DFT results

| formula | symmetry | functional | remark | energy relative to the composition-weighted average of SnGe₂Si₅ and PbGe₂Si₅ in their I-42m forms [meV per atom] |
|---|---|---|---|---|
| orthorhombic SnPbGe₄Si₁₀ | No. 38 | B3LYP | doubtful: it includes the strain energy of another functional's geometry | 0.385 |